DFT results

PBE0-D3(BJ)//ωB97X-D3(BJ) predicts that the gas-phase dissociation HfF4(OMe2) → HfF4 + Me2O (remark: not checked against measurements) has a bond dissociation energy at 0 K of 0.82 eV. CCSD(T)//ωB97X-D3(BJ) predicts that the dissociation of gaseous OsS into Os and S atoms (remark: not checked against measurements; includes a large, rough spin-orbit shift) has a bond dissociation energy at 0 K of 3.89 eV. r2SCAN-D4//ωB97X-D3(BJ) predicts that the gas-phase dissociation EtCHO → CH3CH2CO + H (parent molecule: propanal) (remark: not checked against measurements) has a bond dissociation energy at 0 K of 3.62 eV. CCSD(T)//ωB97X-D3(BJ) gives the gas-phase dissociation SrCl2 → SrCl + Cl (remark: not checked against measurements) a bond dissociation energy at 0 K of 4.84 eV. CCSD(T)//ωB97X-D3(BJ) gives the gas-phase dissociation aniline → C6H6N (SMILES [NH]c1ccccc1) + H (remark: not checked against measurements) a bond dissociation energy at 0 K of 3.88 eV. r2SCAN-D4//ωB97X-D3(BJ) gives the gas-phase dissociation phenol → C6H5O (SMILES Oc1[c]cccc1) + H (remark: not checked against measurements) a bond dissociation energy at 0 K of 4.57 eV. CCSD(T)//ωB97X-D3(BJ) predicts that the gas-phase dissociation GeH(NMe2) → Ge(NMe2) + H (remark: not checked against measurements) has a bond dissociation energy at 0 K of 2.97 eV. PBE0-D3(BJ)//ωB97X-D3(BJ) gives the gas-phase dissociation Hacnac → CH3NHC(CH2)CHC(O)CH3 + H (parent molecule: 4-methylamino-3-penten-2-one) (remark: not checked against measurements) a bond dissociation energy at 0 K of 3.73 eV. ωB97M-V//ωB97X-D3(BJ) gives the gas-phase dissociation SiH2F2 → SiHF2 + H (remark: not checked against measurements) a bond dissociation energy at 0 K of 4.09 eV. ωB97M-V//ωB97X-D3(BJ) gives the gas-phase dissociation Mo(O)MeCl → Mo(O)Me + Cl (remark: not checked against measurements) a bond dissociation energy at 0 K of 4.67 eV. ωB97M-V//ωB97X-D3(BJ) gives the gas-phase dissociation CFCl → CF + Cl (remark: not checked against measurements) a bond dissociation energy at 0 K of 3.47 eV. PBE0-D3(BJ)//ωB97X-D3(BJ) predicts that the gas-phase dissociation Si(NH2)(NMe2)3 → Si(NMe2)3 + NH2 (remark: not checked against measurements) has a bond dissociation energy at 0 K of 4.53 eV. CCSD(T)//ωB97X-D3(BJ) predicts that the gas-phase dissociation NbOCl2 → NbCl2 + O (remark: not checked against measurements; some of this molecule's thresholds have a large triples correction) has a bond dissociation energy at 0 K of 7.45 eV. ωB97M-V//ωB97X-D3(BJ) predicts that the gas-phase dissociation SiCl2(OMe) → SiCl2 + OCH3 (remark: not checked against measurements) has a bond dissociation energy at 0 K of 2.84 eV. ωB97M-V//ωB97X-D3(BJ) predicts that the gas-phase dissociation RuOI → RuI + O (remark: not checked against measurements; unsure, as CCSD(T) disagrees; a ground state's spin is unsure) has a bond dissociation energy at 0 K of 4.39 eV. CCSD(T)//ωB97X-D3(BJ) predicts that the unimolecular decomposition of SiHFBr(g) to SiHF(g) and Br(g) (remark: not checked against measurements) has a bond dissociation energy at 0 K of 2.59 eV. PBE0-D3(BJ)//ωB97X-D3(BJ) gives the gas-phase dissociation La(iPr-fmd)2 → La(iPr-fmd) + iPr-fmd (iPr-fmd: N,N'-diisopropylformamidinato) (remark: not checked against measurements; a ground state's spin is unsure) a bond dissociation energy at 0 K of 4.78 eV. PBE0-D3(BJ)//ωB97X-D3(BJ) gives vapor-phase Mo(CO)(NO) splitting into neutral Mo(CO) and NO fragments (remark: not checked against measurements; a ground state's spin is unsure) a bond dissociation energy at 0 K of 2.89 eV. PBE0-D3(BJ)//ωB97X-D3(BJ) gives the gas-phase dissociation SiHBr → SiH + Br (remark: not checked against measurements) a bond dissociation energy at 0 K of 3.75 eV. CCSD(T)//ωB97X-D3(BJ) predicts that the gas-phase dissociation PtOBr → PtBr + O (remark: not checked against measurements; some of this molecule's thresholds have a large triples correction; a ground state's spin is unsure) has a bond dissociation energy at 0 K of 3.99 eV. ωB97M-V//ωB97X-D3(BJ) gives the gas-phase dissociation Mo(MeCp)(CO)2(NO) → Mo(MeCp)(CO)(NO) + CO (remark: not checked against measurements) a bond dissociation energy at 0 K of 2.02 eV. B2GP-PLYP-D3(BJ)//ωB97X-D3(BJ) predicts that the gas-phase dissociation IrCp(NMe3) → IrCp + NMe3 (remark: not checked against measurements) has a bond dissociation energy at 0 K of 1.92 eV. PBE0-D3(BJ)//ωB97X-D3(BJ) predicts that vapor-phase Mo(C4H6)(CO)4 splitting into neutral Mo(C4H6)(CO)3 and CO fragments (ligand: butadiene) (remark: not checked against measurements) has a bond dissociation energy at 0 K of 1.43 eV. r2SCAN-D4//ωB97X-D3(BJ) gives the gas-phase dissociation HfCpMe3 → HfMe3 + Cp (remark: not checked against measurements) a bond dissociation energy at 0 K of 4.48 eV.